| compound | case | theory | remark | binding energy of the solute–V_Ni pair at neighbouring sites (positive = bound) [eV] | vacancy exchange barrier with a neighboring Ni vacancy [eV] |
|---|---|---|---|---|---|
| Mo-for-Ni substitution in amorphous Ni60Nb40 | averaged over the different sites | RPBE on r2SCAN geometries | not checked against measurements; a learned potential made the glass; only 1 site gave a value; sites were chosen for an easy hop of the host's atom | -0.01 | 0.07 |
| Al-for-Ni substitution in amorphous Ni60Nb40 | averaged over the different sites | PBEsol on r2SCAN geometries | not checked against measurements; a learned potential made the glass; only 1 site gave a value; sites were chosen for an easy hop of the host's atom | 0.05 | 0.04 |
| Rh-for-Ni substitution in amorphous Ni60Nb40 | averaged over the different sites | RPBE on r2SCAN geometries | not checked against measurements; a learned potential made the glass; only 2 sites gave a value; sites were chosen for an easy hop of the host's atom | 0.12 | 0.23 |
| Ir-for-Ni substitution in amorphous Ni50Ta50 | averaged over the different sites | PBEsol on r2SCAN geometries | not checked against measurements; a learned potential made the glass; only 2 sites gave a value; sites were chosen for an easy hop of the host's atom | 0.28 | 1.76 |